DFT results

formula & system & functional & remark & result \\
\hline
clean (111) surface of iridium & band of the skeletal bend at C bonded to three C and Ru (the higher in wavenumber of 2 such; 2 modes per cell) at the reacting site after the step Ru(EtCp)2 → C14H17Ru* + H* (Ru(EtCp)2 dissociates at a C-H bond of an ethyl's CH3), lateral cell size 1.0 nm² & r²SCAN+rVV10 & the product may have lower forms & share of the named motion in the band 53 % \\
reaction Rh(Cp)* + O* → Rh* + cyclo[CH(O)CHCHCHCH]* on Rh(211) & - & harmonic transition-state theory on optB88-vdW//rev-vdW-DF2 & the same calculation in rev-vdW-DF2 missed its lab check on barriers; an adsorbate's ring lies on the surface, and has nearly left its metal; the saddle is only one stage's, and another may be higher; a much lower path may exist; DFT didn't follow the whole path & log10 of the forward rate constant in s⁻¹ (200 °C, per site at unit coverages) -10.6; log10 of the forward rate constant in s⁻¹ (300 °C, per site at unit coverages) -6.4; log10 of the forward rate constant in s⁻¹ (400 °C, per site at unit coverages) -3.5 \\
amorphous InGaZnO4 & O atom (bonded to 1 In, 1 Ga and 1 Zn; 3.99 Å from the defect) at an O vacancy with one H 4.1 Å away (charge -1; as H on metal; the missing O was bonded to 2 Ga and 1 Zn; the metals nearest to the vacant site are In at 2.0 Å, In at 2.1 Å, In at 2.4 Å, Ga at 2.8 Å and Ga at 3.5 Å) & r2SCAN & not checked against measurements; a learned potential made the glass; it may ionize in a larger cell; metals trap two of the electrons, and in HSE06 such forms are almost never as stable as charge +1; without the cell's charged background, about 0.2 eV higher per unit of positive charge; with the core hole its sign may differ & initial-state O 1s binding-energy shift (relative to its element's mean in the defect-free film) -0.33 eV; initial-state O 1s binding-energy shift (relative to the same atom without the defect) -0.10 eV \\
hydrogen-terminated germanium (111) with one Ge-H bond per top-layer atom & etch step (*Ge)Ge(OH)3 + HCl(g) → *GeH + GeCl(OH)3(g) (HCl breaking the last Ge-Ge back bond), periodic slab with a lateral area of 1.25 nm² & r²SCAN+rVV10 & - & Ge-Cl distance at the transition state (a bond that the reaction forms) 2.82 Å; Ge-H distance at the transition state (a bond that the reaction forms) 1.83 Å; Cl-H distance at the transition state (a bond that the reaction breaks) 1.87 Å; Ge-Ge distance at the transition state (a bond that the reaction breaks) 2.78 Å; lower bound on the transition state's imaginary frequency 590 cm-1 \\